{"compound": "Mo2WSe4Te2", "space_group": "#8", "system": "2D sheet, 2-layer-thick film", "method": "TASK", "remark": "doubtful", "EA [eV]": 4.52}